Calculations on an In atom (bonded to 5 O; to 6 O without the defect; 2.57 Å from the defect) at an O vacancy (charge 0; the missing O was bonded to 2 In, 1 Ga and 1 Zn; nearest metals Zn at 1.8 Å, Ga at 1.9 Å, In at 2.6 Å, In at 2.6 Å and Ga at 3.3 Å) in underdense amorphous InGaZnO4 of density 4.75 g/cm³ with DFT-r2SCAN (remark: not checked against measurements; a learned potential made the glass; with the core hole its sign may differ) yield an initial-state In 1s binding energy relative to the average for indium in the defect-free film of 0.17 eV and an initial-state In 1s core-level binding energy shift relative to the same atom in the defect-free structure of 0.38 eV.
With DFT-HSE06, we obtain for B substituting for Si complexed with a H interstitial in low quartz (silicon(IV) oxide) (charge -1, spin 1/2, about C1 symmetry, nucleus: O with 2 Si at 1.60 to 1.63 Å, 2.35 Å from the atom with the most spin) (remark: this charge is never the stable one) a ¹⁷O Fermi contact term of -28.0 MHz, an anisotropic ¹⁷O hyperfine coupling constant b (A∥ = a + 2b) of -3.99 MHz, a ¹⁷O NQCC of -5.72 MHz, an electric field gradient asymmetry parameter of 0.10, a Voronoi spin population of the atom of 0.023 electrons and an atomic s spin population ρs (PAW sphere) of 0.003 electrons.